Simulation summary

gillardite (Cu3NiO6H6Cl2)
functional: r²SCAN+U+rVV10
ρ_calc: 3.80 g cm⁻³
ΔE vs. competing phases: -19 meV/atom

pyrochlore Sn2Gd2O7
functional: r²SCAN
ρ_calc: 7.67 g cm⁻³
ΔE vs. competing phases: -91 meV/atom
cohesive energy E_c: 5.93 eV atom⁻¹

β-MnB
functional: r²SCAN+rVV10
ρ_calc: 6.60 g cm⁻³
ΔE vs. competing phases: -82 meV/atom
cohesive energy E_c: 5.38 eV atom⁻¹
density of states at the Fermi energy: 0.19 per eV per atom
measured: density 6.32 g/cm³ (X-ray)

cubic ZnHg3S4 (space group P-43m)
functional: r²SCAN+rVV10
ρ_calc: 6.92 g cm⁻³
ΔE vs. competing phases: 42 meV/atom
cohesive energy E_c: 2.41 eV atom⁻¹

rhombohedral InScO3 (space group R-3)
functional: r²SCAN
ρ_calc: 5.65 g cm⁻³
ΔE vs. competing phases: 37 meV/atom
cohesive energy E_c: 5.81 eV atom⁻¹

tetragonal Al4CdSb4S (space group I-4)
functional: r²SCAN+rVV10
ρ_calc: 4.41 g cm⁻³
ΔE vs. competing phases: 78 meV/atom
cohesive energy E_c: 3.36 eV atom⁻¹

Sr2AuN (space group Cmcm)
functional: r²SCAN
ρ_calc: 6.82 g cm⁻³
ΔE vs. competing phases: 3 meV/atom
cohesive energy E_c: 3.70 eV atom⁻¹
density of states at the Fermi energy: 0.08 per eV per atom

orthorhombic VSrNaO4 (space group Cmcm)
functional: r²SCAN
ρ_calc: 3.50 g cm⁻³
ΔE vs. competing phases: 28 meV/atom
cohesive energy E_c: 5.51 eV atom⁻¹

TlCo3O6 (space group C2/m)
functional: r²SCAN+U
ρ_calc: 7.16 g cm⁻³
ΔE vs. competing phases: 44 meV/atom

orthorhombic ScGdO3
functional: r²SCAN
ρ_calc: 6.64 g cm⁻³
ΔE vs. competing phases: -6 meV/atom
cohesive energy E_c: 7.11 eV atom⁻¹
measured: density 6.638 g/cm³ (perovskite, from unit-cell volume)

BaGe2O5 (space group Cmce)
functional: r²SCAN+rVV10
ρ_calc: 6.22 g cm⁻³
ΔE vs. competing phases: -2 meV/atom
cohesive energy E_c: 5.39 eV atom⁻¹

hexagonal CuScSi (space group P-62m)
functional: r²SCAN
ρ_calc: 4.90 g cm⁻³
ΔE vs. competing phases: -46 meV/atom
cohesive energy E_c: 4.89 eV atom⁻¹
density of states at the Fermi energy: 0.16 per eV per atom
measured: density 4.85 g/cm³ (Fe2P type, X-ray density, X-ray powder diffraction)

cubic AuMgSb (space group F-43m)
functional: r²SCAN
ρ_calc: 8.38 g cm⁻³
ΔE vs. competing phases: -75 meV/atom
cohesive energy E_c: 3.04 eV atom⁻¹
density of states at the Fermi energy: 0.13 per eV per atom

tetragonal RhMn2 (space group I4/mmm)
functional: r²SCAN
ρ_calc: 8.33 g cm⁻³
ΔE vs. competing phases: -41 meV/atom
cohesive energy E_c: 4.36 eV atom⁻¹
density of states at the Fermi energy: 0.20 per eV per atom

TiWP2 (space group P-6m2)
functional: r²SCAN
ρ_calc: 8.24 g cm⁻³
cohesive energy E_c: 5.72 eV atom⁻¹
density of states at the Fermi energy: 0.146 per eV per atom

monoclinic LiLaC2N4 (space group P2_1/m)
functional: r²SCAN
ρ_calc: 3.67 g cm⁻³
ΔE vs. competing phases: -4 meV/atom
cohesive energy E_c: 5.86 eV atom⁻¹

Ti4CN3 (space group R-3m)
functional: r²SCAN
ρ_calc: 5.29 g cm⁻³
ΔE vs. competing phases: 11 meV/atom
cohesive energy E_c: 6.81 eV atom⁻¹
density of states at the Fermi energy: 0.35 per eV per atom

orthorhombic SrLiSb (space group Pnma)
functional: r²SCAN+rVV10
ρ_calc: 4.41 g cm⁻³
ΔE vs. competing phases: -86 meV/atom
cohesive energy E_c: 3.26 eV atom⁻¹

cubic MoMgBa2O6 (space group Fm-3m)
functional: r²SCAN
ρ_calc: 6.14 g cm⁻³
ΔE vs. competing phases: -38 meV/atom
cohesive energy E_c: 5.74 eV atom⁻¹

rhombohedral TiHf3C4 (space group R-3m)
functional: r²SCAN
ρ_calc: 10.99 g cm⁻³
ΔE vs. competing phases: 34 meV/atom
cohesive energy E_c: 7.80 eV atom⁻¹
density of states at the Fermi energy: 0.12 per eV per atom

triclinic Ga2MoTi3 (space group P1), non-spin-polarized
functional: r²SCAN
ρ_calc: 6.59 g cm⁻³
cohesive energy E_c: 4.44 eV atom⁻¹
density of states at the Fermi energy: 0.91 per eV per atom

monoclinic V4SrO8 (space group C2/m)
functional: r²SCAN+U
ρ_calc: 3.93 g cm⁻³
ΔE vs. competing phases: 86 meV/atom

Th3As4 (space group I-43d)
functional: r²SCAN
ρ_calc: 9.37 g cm⁻³
ΔE vs. competing phases: -115 meV/atom
cohesive energy E_c: 5.74 eV atom⁻¹

monoclinic Co2Sc5 (space group C2/c)
functional: r²SCAN
ρ_calc: 4.14 g cm⁻³
ΔE vs. competing phases: 38 meV/atom
cohesive energy E_c: 4.36 eV atom⁻¹
density of states at the Fermi energy: 1.12 per eV per atom